DFT results

When Ba$_2$BiCaO$_6$ (space group Fm-3m) is calculated with r2SCAN, the net spin moment is 0.10 μ_B/atom.

When BeCu$_2$Os$_3$Sc$_3$ (space group C2/m) is calculated with r2SCAN, the theoretical bandgap is 0.00 eV.

We ran r2SCAN on B$_3$Os$_3$W$_4$ (space group P6$_3$mc) (no spin) and found that its bulk elastic modulus is 355 GPa.

We ran HSE06 on BaO$_4$S (space group I4$_1$/amd) and found that its theoretical smallest direct band-gap energy E$_g$,dir is 7.70 eV, its ρ$_{calc}$ is 4.44 g/cc and its energy above the convex hull of competing phases is 40 meV/atom. In the lab, BaO4S (orthorhombic, Pnma) shows a density of 4.5 g/cm³ (298 K).

When CaCoNi$_2$O$_6$ (space group C2/m) is calculated with r2SCAN, the theoretical smallest direct band-gap energy E$_g$,dir is 0.63 eV.

When CuLiS (space group P1) is calculated with HSE06, the volume is 15.4 Å³/atom.

When Al$_3$La$_2$ (space group Cmcm) is calculated with r2SCAN, the formation enthalpy is -0.47 eV per atom.

We ran HSE06 on H$_5$K$_3$Mn (space group I4/mcm) and found that its theoretical smallest direct band-gap energy E$_g$,dir is 4.13 eV.

When NaSe$_3$Tl (space group Cmc2$_1$) is calculated with HSE06, the theoretical smallest direct band-gap energy E$_g$,dir is 0.78 eV.

We ran r2SCAN on Rb4O15 (space group P1) and found that its ρ$_{calc}$ is 2.78 g/cc, its energy above the convex hull of competing phases is 132 meV/atom, its E$_{coh}$ per atom is 2.87 eV per atom and its total density of states (TDOS) at E$_F$ is 0.53 per eV per atom.

We ran r2SCAN on Cu$_3$O$_4$Rb (space group P4/mmm) and found that its maximum on-site magnetic moment is 0.53 μB, its magnetisation μ$_{0M}$ is 0.00 T and its energy of the lowest non-ferromagnetic order relative to the ferromagnetic state is -98 meV per magnetic atom.

We ran r2SCAN on CoF$_6$Gd (space group R-3) and found that its ρ$_{calc}$ is 5.02 g/cc, its energy above the convex hull of competing phases is 69 meV/atom and its E$_{coh}$ per atom is 4.96 eV per atom.